First-principles data

1. BeCu2SiTe4 (I-42m), temperature: 300, mass of: Be, mass: 65.4: Boltzmann equation in r2SCAN, with Be's mass set to 65.4 κl,avg (300 K, BTE, r2SCAN, mass of one element modified) 11.03 W m-1 K-1, phonon thermal conductivity κph in the highest-κ direction at 300 K, from the Boltzmann equation with r2SCAN and a modified mass for one element 12.04 W m-1 K-1, smallest principal component of the lattice thermal conductivity tensor at 300 K from the Boltzmann transport equation with r²SCAN and a modified mass for one element 9.01 W m-1 K-1, lattice thermal conductivity anisotropy κ_max/κ_min at 300 K with one element's mass changed (BTE, r2SCAN) 1.34, isotopically pure average lattice thermal conductivity at 300 K (r2SCAN, BTE, one element's mass changed) 11.37 W m-1 K-1, mean relative phonon linewidth at 300 K (BTE, r2SCAN, one element's mass changed) 0.79 %
2. calcium gold oxide (CaAu2O4) (I41/a), temperature: 300, mass of: Ca, mass: 300.0: Boltzmann equation in r2SCAN, with Ca's mass set to 300 κl,avg (300 K, BTE, r2SCAN, mass of one element modified) 7.61 W m-1 K-1, phonon thermal conductivity κph in the highest-κ direction at 300 K, from the Boltzmann equation with r2SCAN and a modified mass for one element 8.47 W m-1 K-1, smallest principal component of the lattice thermal conductivity tensor at 300 K from the Boltzmann transport equation with r²SCAN and a modified mass for one element 7.18 W m-1 K-1, lattice thermal conductivity anisotropy κ_max/κ_min at 300 K with one element's mass changed (BTE, r2SCAN) 1.18, isotopically pure average lattice thermal conductivity at 300 K (r2SCAN, BTE, one element's mass changed) 7.72 W m-1 K-1, mean relative phonon linewidth at 300 K (BTE, r2SCAN, one element's mass changed) 0.87 %
3. AlSrGeF (P3m1), temperature: 300, mass of: F, mass: 1.0: Boltzmann equation in r2SCAN, with F's mass set to 1 κl,avg (300 K, BTE, r2SCAN, mass of one element modified) 5.93 W m-1 K-1, phonon thermal conductivity κph in the highest-κ direction at 300 K, from the Boltzmann equation with r2SCAN and a modified mass for one element 6.53 W m-1 K-1, smallest principal component of the lattice thermal conductivity tensor at 300 K from the Boltzmann transport equation with r²SCAN and a modified mass for one element 4.74 W m-1 K-1, lattice thermal conductivity anisotropy κ_max/κ_min at 300 K with one element's mass changed (BTE, r2SCAN) 1.38, isotopically pure average lattice thermal conductivity at 300 K (r2SCAN, BTE, one element's mass changed) 6.07 W m-1 K-1, mean relative phonon linewidth at 300 K (BTE, r2SCAN, one element's mass changed) 1.44 %
4. DySbO4 (P-1), temperature: 300, mass of: Sb, mass: 180.9: Boltzmann equation in r2SCAN, with Sb's mass set to 180.9 κl,avg (300 K, BTE, r2SCAN, mass of one element modified) 5.62 W m-1 K-1, phonon thermal conductivity κph in the highest-κ direction at 300 K, from the Boltzmann equation with r2SCAN and a modified mass for one element 6.55 W m-1 K-1, smallest principal component of the lattice thermal conductivity tensor at 300 K from the Boltzmann transport equation with r²SCAN and a modified mass for one element 4.09 W m-1 K-1, lattice thermal conductivity anisotropy κ_max/κ_min at 300 K with one element's mass changed (BTE, r2SCAN) 1.60, isotopically pure average lattice thermal conductivity at 300 K (r2SCAN, BTE, one element's mass changed) 5.63 W m-1 K-1, mean relative phonon linewidth at 300 K (BTE, r2SCAN, one element's mass changed) 1.46 %
5. cadmium zinc tin arsenide (CdZnSn2As4) (I-4), temperature: 300, mass of: Sn, mass: 207.2: Boltzmann equation in r2SCAN+rVV10, with Sn's mass set to 207.2 κl,avg (300 K, BTE, r2SCAN, mass of one element modified) 12.34 W m-1 K-1, phonon thermal conductivity κph in the highest-κ direction at 300 K, from the Boltzmann equation with r2SCAN and a modified mass for one element 12.39 W m-1 K-1, smallest principal component of the lattice thermal conductivity tensor at 300 K from the Boltzmann transport equation with r²SCAN and a modified mass for one element 12.23 W m-1 K-1, lattice thermal conductivity anisotropy κ_max/κ_min at 300 K with one element's mass changed (BTE, r2SCAN) 1.01, isotopically pure average lattice thermal conductivity at 300 K (r2SCAN, BTE, one element's mass changed) 12.85 W m-1 K-1, mean relative phonon linewidth at 300 K (BTE, r2SCAN, one element's mass changed) 0.90 %
6. potassium silver phosphide (K2AgP) (Cmcm), temperature: 300, mass of: Ag, mass: 197.0: Boltzmann equation in r2SCAN, with Ag's mass set to 197 κl,avg (300 K, BTE, r2SCAN, mass of one element modified) 1.47 W m-1 K-1, phonon thermal conductivity κph in the highest-κ direction at 300 K, from the Boltzmann equation with r2SCAN and a modified mass for one element 1.74 W m-1 K-1, smallest principal component of the lattice thermal conductivity tensor at 300 K from the Boltzmann transport equation with r²SCAN and a modified mass for one element 1.27 W m-1 K-1, lattice thermal conductivity anisotropy κ_max/κ_min at 300 K with one element's mass changed (BTE, r2SCAN) 1.37, isotopically pure average lattice thermal conductivity at 300 K (r2SCAN, BTE, one element's mass changed) 1.48 W m-1 K-1, mean relative phonon linewidth at 300 K (BTE, r2SCAN, one element's mass changed) 3.36 %
7. HgCuAgGeTe4 (I-4), temperature: 300, mass of: Ge, mass: 300.0: Boltzmann equation in r2SCAN, with Ge's mass set to 300 (remark: without scattering by electrons) κl,avg (300 K, BTE, r2SCAN, mass of one element modified) 1.37 W m-1 K-1, phonon thermal conductivity κph in the highest-κ direction at 300 K, from the Boltzmann equation with r2SCAN and a modified mass for one element 1.40 W m-1 K-1, smallest principal component of the lattice thermal conductivity tensor at 300 K from the Boltzmann transport equation with r²SCAN and a modified mass for one element 1.32 W m-1 K-1, lattice thermal conductivity anisotropy κ_max/κ_min at 300 K with one element's mass changed (BTE, r2SCAN) 1.06, isotopically pure average lattice thermal conductivity at 300 K (r2SCAN, BTE, one element's mass changed) 1.38 W m-1 K-1, BTE-calculated LTC along the a axis at 300 K using r2SCAN with one element assigned a different mass 1.40 W m-1 K-1
8. zirconium tungsten nitride (Zr3WN6) (Cmc21), temperature: 300, mass of: N, mass: 28.0: Boltzmann equation in r2SCAN, with N's mass set to 28 κl,avg (300 K, BTE, r2SCAN, mass of one element modified) 4.88 W m-1 K-1, phonon thermal conductivity κph in the highest-κ direction at 300 K, from the Boltzmann equation with r2SCAN and a modified mass for one element 5.78 W m-1 K-1, smallest principal component of the lattice thermal conductivity tensor at 300 K from the Boltzmann transport equation with r²SCAN and a modified mass for one element 3.56 W m-1 K-1, lattice thermal conductivity anisotropy κ_max/κ_min at 300 K with one element's mass changed (BTE, r2SCAN) 1.62, isotopically pure average lattice thermal conductivity at 300 K (r2SCAN, BTE, one element's mass changed) 4.91 W m-1 K-1, mean relative phonon linewidth at 300 K (BTE, r2SCAN, one element's mass changed) 1.60 %
9. beta-lithium gallate, temperature: 300, mass of: Li, mass: 23.0: Boltzmann equation in r2SCAN, with Li's mass set to 23 κl,avg (300 K, BTE, r2SCAN, mass of one element modified) 16.35 W m-1 K-1, phonon thermal conductivity κph in the highest-κ direction at 300 K, from the Boltzmann equation with r2SCAN and a modified mass for one element 17.84 W m-1 K-1, smallest principal component of the lattice thermal conductivity tensor at 300 K from the Boltzmann transport equation with r²SCAN and a modified mass for one element 14.94 W m-1 K-1, lattice thermal conductivity anisotropy κ_max/κ_min at 300 K with one element's mass changed (BTE, r2SCAN) 1.19, isotopically pure average lattice thermal conductivity at 300 K (r2SCAN, BTE, one element's mass changed) 17.02 W m-1 K-1, mean relative phonon linewidth at 300 K (BTE, r2SCAN, one element's mass changed) 1.07 %
10. Na-Ba-Bi compound NaBaBi (P-62m), temperature: 300, mass of: Bi, mass: 72.6: Boltzmann equation in r2SCAN, with Bi's mass set to 72.6 κl,avg (300 K, BTE, r2SCAN, mass of one element modified) 1.39 W m-1 K-1, phonon thermal conductivity κph in the highest-κ direction at 300 K, from the Boltzmann equation with r2SCAN and a modified mass for one element 1.74 W m-1 K-1, smallest principal component of the lattice thermal conductivity tensor at 300 K from the Boltzmann transport equation with r²SCAN and a modified mass for one element 1.21 W m-1 K-1, lattice thermal conductivity anisotropy κ_max/κ_min at 300 K with one element's mass changed (BTE, r2SCAN) 1.43, isotopically pure average lattice thermal conductivity at 300 K (r2SCAN, BTE, one element's mass changed) 1.39 W m-1 K-1, mean relative phonon linewidth at 300 K (BTE, r2SCAN, one element's mass changed) 1.93 %
11. wurtzite magnesium selenide (P63mc), temperature: 300, mass of: Se, mass: 32.0: Boltzmann equation in r2SCAN, with Se's mass set to 32 κl,avg (300 K, BTE, r2SCAN, mass of one element modified) 29.18 W m-1 K-1, phonon thermal conductivity κph in the highest-κ direction at 300 K, from the Boltzmann equation with r2SCAN and a modified mass for one element 29.90 W m-1 K-1, smallest principal component of the lattice thermal conductivity tensor at 300 K from the Boltzmann transport equation with r²SCAN and a modified mass for one element 28.82 W m-1 K-1, lattice thermal conductivity anisotropy κ_max/κ_min at 300 K with one element's mass changed (BTE, r2SCAN) 1.04, isotopically pure average lattice thermal conductivity at 300 K (r2SCAN, BTE, one element's mass changed) 31.11 W m-1 K-1, mean relative phonon linewidth at 300 K (BTE, r2SCAN, one element's mass changed) 0.76 %
12. ordered ZnSe0.75S0.25 (R3m), temperature: 300, mass of: Se, mass: 127.6: Boltzmann equation in r2SCAN, with Se's mass set to 127.6 κl,avg (300 K, BTE, r2SCAN, mass of one element modified) 14.34 W m-1 K-1, phonon thermal conductivity κph in the highest-κ direction at 300 K, from the Boltzmann equation with r2SCAN and a modified mass for one element 15.37 W m-1 K-1, smallest principal component of the lattice thermal conductivity tensor at 300 K from the Boltzmann transport equation with r²SCAN and a modified mass for one element 12.29 W m-1 K-1, lattice thermal conductivity anisotropy κ_max/κ_min at 300 K with one element's mass changed (BTE, r2SCAN) 1.25, isotopically pure average lattice thermal conductivity at 300 K (r2SCAN, BTE, one element's mass changed) 14.97 W m-1 K-1, mean relative phonon linewidth at 300 K (BTE, r2SCAN, one element's mass changed) 1.20 %